{"compound": "amorphous HfO2 film surface with an areal OH density of 6.7/nm²", "system": "tris(methylcyclopentadienyl)yttrium adsorbed on a full inhibitor layer of butanethiol (bound by BuSH + OH* → C4H9S* + H2O; 3.3 per nm²), less one molecule per cell,, supercell area of 1.19 nm²", "method": "r²SCAN+rVV10", "remark": "one patch of a glass that a learned potential made", "nearest-neighbor distance from the molecule's Y to surface O [Å]": 2.46, "elevation of the precursor's Y above the highest non-hydrogen atom of the undisturbed layer [Å]": 0.4, "net charge of the adsorbed molecule by Bader charge analysis [e]": -0.01}